Simulation summary

bare Mo(110), reaction Si(OH)(OtBu)3 → Si(OH)(OtBu)2* + OtBu* (Si(OH)(OtBu)3 = tris(tert-butoxy)(hydroxy)silane) at a full inhibitor layer of aniline (bound by aniline → C6H6N* + ½ H2; 2.6 per nm²), 1.54 nm² cell, gas at 10 Pa; transition-state theory on rev-vdW-DF2//r2SCAN+rVV10 (remark: not checked against measurements; from a constrained structure, not a true saddle; the final products' energy is unknown; with estimated vibrations); log10 of the net rate per site in s⁻¹ at 150 °C, ignoring competing reactions -53.1; log10 of the net rate per site in s⁻¹ at 250 °C, ignoring competing reactions -43.7; log10 of the net rate per site in s⁻¹ at 350 °C, ignoring competing reactions -37.3
TiN(111) with θ(O) = 1 at the next N sites and θ(H) = 1/3 on top of the O, reaction Ru(PhEt)(Et-chd) → Ru(PhEt)* + Et-chd (with further changes of bonds; Ru(PhEt)(Et-chd) = (1-ethyl-1,4-cyclohexadiene)(ethylbenzene)ruthenium), simulation cell cross-section 0.93 nm²; r2SCAN+rVV10 (remark: not checked against measurements; other bonds change too); energy of the separated products relative to the separated reactants 0.32 eV
clean W(110) surface, reaction Zr(NMe2)4 → C8H23N4Zr* + H* (by C-H scission; Zr(NMe2)4 = tetrakis(dimethylamido)zirconium) at a full inhibitor layer of butanethiol (bound by BuSH → C4H9S* + ½ H2; 6.1 per nm²), lateral cell area 1.48 nm², under 10 Pa of gas; transition-state theory on rev-vdW-DF2//r2SCAN+rVV10 (remark: not checked against measurements; from a constrained structure, not a true saddle; with estimated vibrations); Arrhenius parameter Ea for the rate constant from the adsorbed state at 250 °C 7.14 eV; lg(k/s⁻¹) for the reaction starting from the adsorbed state, 250 °C -60.9; log10 γ (γ = reaction probability per collision) at 250 °C -76.8
amorphous Al₂O₃ with 7.2 OH/nm², reaction O-[C4H12NSi]* + MoO2(acac)2 → O-MoO(acac)2(O[C4H12NSi])* (MoO2(acac)2 = bis(acetylacetonato)dioxomolybdenum) at a full inhibitor layer of bis(dimethylamino)dimethylsilane (bound by SiMe2(NMe2)2 + H* → SiC4H12N* + C2H7N; 1.8 per nm²), lateral cell area 1.11 nm², under 10 Pa of gas; transition-state theory on HSE06-D3(BJ)//r2SCAN+rVV10 (remark: not checked against measurements; crowded by its periodic images; one patch of a glass that a learned potential made; the slab has a lower form; with estimated vibrations); log10 of the net rate per site in s⁻¹ at 150 °C, ignoring competing reactions -30.6; log10 of the net rate per site in s⁻¹ at 250 °C, ignoring competing reactions -25.6; log10 of the net rate per site in s⁻¹ at 350 °C, ignoring competing reactions -22.3
clean Cu(111) surface, reaction Hf(OiPr)4 → C12H27HfO4* + H* (by C-H scission; Hf(OiPr)4 = tetraisopropoxohafnium) at a full inhibitor layer of acetylacetone (enol) (bound by Hacac → C5H7O2* + ½ H2; 2.7 per nm²), lateral cell area 1.48 nm², under 10 Pa of gas; transition-state theory on r2SCAN+rVV10 (remark: not checked against measurements; a product has no bond to the surface, and might desorb; an unconfirmed saddle; assumes that the H is carried off; the inhibitors move aside, over an unknown barrier; with estimated vibrations); log10 of the net rate per site in s⁻¹ at 150 °C, ignoring competing reactions -2.3; log10 of the net rate per site in s⁻¹ at 250 °C, ignoring competing reactions -2.6; log10 of the net rate per site in s⁻¹ at 350 °C, ignoring competing reactions -2.7
methylated amorphous SiO2 (a model of SiOCH), with 2.8 Si-CH3 and 1.4 OH per nm², bis(acetylacetonato)dicarbonylruthenium adsorbed on a full inhibitor layer of acetic acid (bound by AcOH + OH* → C2H3O2* + H2O; 0.7 per nm²), 1.45 nm² cell, gas at 10 Pa; transition-state theory on HSE06-D3(BJ)//r2SCAN+rVV10 (remark: not checked against measurements; crowded by its periodic images; one patch of a glass that a learned potential made; the slab may have a lower form; with estimated vibrations); log10 of the equilibrium fractional coverage by the intact molecule at 250 °C, ignoring reactions -5.4
amorphous HfO2 with 6.7 OH per nm², H2O adsorbed on a full inhibitor layer of butanoic acid (bound by nPrCOOH + OH* → C4H7O2* + H2O; 5.0 per nm²), 1.19 nm² cell; transition-state theory on r2SCAN+rVV10 (remark: this method missed its lab check on layers' densities and losses; one patch of a glass that a learned potential made); Arrhenius activation energy for molecular desorption (250 °C) 0.78 eV; log10 of the attempt frequency for molecular desorption in s⁻¹ at 250 °C 16.6; lg(k_des/s⁻¹), molecular desorption, T = 150 °C 7.3; lg(k_des/s⁻¹), molecular desorption, T = 250 °C 9.1; lg(k_des/s⁻¹), molecular desorption, T = 350 °C 10.3; lg(k_des/s⁻¹), molecular desorption, T = 450 °C 11.1
Ru(0001), with a quarter layer of O in hcp hollows (2×2), reaction Hf(NMe2)4 → C8H23HfN4* + H* (by C-H scission, on the surface's metal atoms; Hf(NMe2)4 = tetrakis(dimethylamido)hafnium) at a full inhibitor layer of aniline (bound by aniline → C6H6N* + ½ H2; 4.0 per nm²), 1.76 nm² cell, gas at 10 Pa; transition-state theory on r2SCAN+rVV10 (remark: not checked against measurements; a product has no bond to the surface, and might desorb; assumes that the H is carried off; with estimated vibrations); log10 of the net rate per site in s⁻¹ at 150 °C, ignoring competing reactions -14.8; log10 of the net rate per site in s⁻¹ at 250 °C, ignoring competing reactions -13.0; log10 of the net rate per site in s⁻¹ at 350 °C, ignoring competing reactions -11.8